Compound; Space group; Theory; Remark; Enthalpy of mixing ΔH_mix from the I4̄2d end members AgGaS₂ and AgGaSe₂ [meV/atom]
monoclinic Ag₂Ga₂SeS₃; C2; rSCAN; doubtful: it includes the strain energy of another functional's geometry; 3.738